Calculated properties

According to HSE06 + spin-orbit coupling, n-type conduction in orthorhombic TaCsB2O6 (space group Pmn21) has a highest power factor over relaxation time (with a coefficient of at least 100 microvolt per K, 300 K) of 5.1 ×10¹⁰ W/(m K² s).
At the r2SCAN + spin-orbit coupling level, holes in cubic Ca4P2Se (space group Fd-3m) shows a highest power factor over relaxation time (300 K) of 53 ×10¹⁰ W/(m K² s), a highest power factor over relaxation time (600 K) of 57 ×10¹⁰ W/(m K² s) and a highest power factor over relaxation time (900 K) of 58 ×10¹⁰ W/(m K² s).
At the r2SCAN + spin-orbit coupling level, holes in orthorhombic ZrAgF5 (space group Immm) shows a highest power factor over relaxation time (300 K) of 23 ×10¹⁰ W/(m K² s), a highest power factor over relaxation time (600 K) of 26 ×10¹⁰ W/(m K² s) and a highest power factor over relaxation time (900 K) of 22 ×10¹⁰ W/(m K² s).
At the HSE06 + spin-orbit coupling level, holes in orthorhombic Sr(OH)2·H2O (space group Pmc21) shows a highest power factor over relaxation time (300 K) of 9.3 ×10¹⁰ W/(m K² s), a highest power factor over relaxation time (600 K) of 20 ×10¹⁰ W/(m K² s) and a highest power factor over relaxation time (900 K) of 22 ×10¹⁰ W/(m K² s).
At the r2SCAN + spin-orbit coupling level, n-type conduction in hexagonal CuY3GeSe7 (space group P63) shows a highest power factor over relaxation time (300 K) of 6.0 ×10¹⁰ W/(m K² s), a highest power factor over relaxation time (600 K) of 15 ×10¹⁰ W/(m K² s) and a highest power factor over relaxation time (900 K) of 22 ×10¹⁰ W/(m K² s).
At the r2SCAN + spin-orbit coupling level, n-type conduction in tetragonal WBi2O6 (space group P42/mnm) shows a highest power factor over relaxation time (300 K) of 6.6 ×10¹⁰ W/(m K² s), a highest power factor over relaxation time (600 K) of 17 ×10¹⁰ W/(m K² s) and a highest power factor over relaxation time (900 K) of 30 ×10¹⁰ W/(m K² s).
According to r2SCAN + spin-orbit coupling, electrons in cubic PbTiO3 (space group Pm-3m) has a highest power factor over relaxation time (300 K) of 42 ×10¹⁰ W/(m K² s), a highest power factor over relaxation time (600 K) of 81 ×10¹⁰ W/(m K² s) and a highest power factor over relaxation time (900 K) of 120 ×10¹⁰ W/(m K² s).
According to r2SCAN + spin-orbit coupling, electrons in κ-Ga2O3 (space group Pna21) has a highest power factor over relaxation time (300 K) of 2.1 ×10¹⁰ W/(m K² s), a highest power factor over relaxation time (600 K) of 5.8 ×10¹⁰ W/(m K² s) and a highest power factor over relaxation time (900 K) of 10 ×10¹⁰ W/(m K² s).